Calculated properties

compound & symmetry & system & functional & result \\
\hline
TiNi$_{2}$Ga & P4/mmm, no. 123 & neutral vacancy on the titanium sublattice, supercell size: 32 atoms & HSE06 & density of states within about 0.4 eV of the Fermi level 0.484 states/eV per atom \\
β-ZrSi & - & germanium-on-silicon substitution, 1/12 substitution & r2SCAN+SOC & density of states within about 0.4 eV of the Fermi level 0.320 states/eV per atom \\
TiRe$_{3}$Pd$_{10}$Cu$_{2}$ & Pmmm, no. 47 & - & PBEsol & density of states within about 0.4 eV of the Fermi level 1.177 states/eV per atom; spin polarisation near the Fermi level 3.87 %; largest spin moment on one atom 1.887 μB; energy of mixing from Ti2Pd5Cu and Re2Pd5Cu in the I4/mmm structure 3.410 meV/atom \\
Sr$_{5}$Ga$_{2}$Sb & Fmmm, no. 69 & neutral vacancy on the strontium sublattice (14-fold site), supercell size: 32 atoms & r2SCAN & density of states within about 0.4 eV of the Fermi level 0.791 states/eV per atom \\
FeCoAl$_{2}$ & I4$_{1}$/amd, no. 141 & nickel-on-iron substitution, 25% Ni-doped & TM & density of states within about 0.4 eV of the Fermi level 0.598 states/eV per atom; spin polarisation near the Fermi level -2.43 %; net spin moment of the cell 0.186 μB; largest spin moment on one atom 0.135 μB \\
TaSn$_{2}$SSe$_{5}$ & P3m1, no. 156 & - & optB88-vdW & density of states within about 0.4 eV of the Fermi level 0.280 states/eV per atom \\
Sc$_{4}$AlN$_{3}$ & P6$_{3}$/mmc, no. 194 & silicon-on-aluminum substitution, 16.7% Si-doped & r2SCAN & density of states within about 0.4 eV of the Fermi level 0.227 states/eV per atom \\
HfPd$_{2}$Ag & P4/mmm, no. 123 & - & HSE06 & density of states within about 0.4 eV of the Fermi level 0.270 states/eV per atom \\
InSb & Cmcm, no. 63 & gallium-on-indium substitution (site 1 of 2), 16.7% Ga-doped & SOGGA & density of states within about 0.4 eV of the Fermi level 0.415 states/eV per atom \\
W$_{2}$B & I4/mcm, no. 140 & - & revTPSS & density of states within about 0.4 eV of the Fermi level 0.543 states/eV per atom \\
Mg$_{3}$RuZn$_{8}$ & P3m1, no. 156 & cadmium-on-magnesium substitution (next to 1 Mg, 3 Ru and 12 Zn), 1/9 substitution & r2SCAN+SOC & density of states within about 0.4 eV of the Fermi level 0.236 states/eV per atom \\
Ti4InN2S & P-6m2 & neutral Ti vacancy (site 2 of 2), 32-atom cell & HSEsol & density of states within about 0.4 eV of the Fermi level 0.362 states/eV per atom \\